r²SCAN+rVV10 run on monoclinic HfO2 (P21/c) with Mg on 3.12% of its metal sites, 1.56% of its O sites vacant as charge compensation and an extra 1.56% vacant without it, fully relaxed, single Hf31MgO62 SQS finished: average transverse effective charge Z*T of Mg = 2.34 e, average transverse effective charge Z*T of Hf = 5.05 e, average transverse effective charge Z*T of O = -2.56 e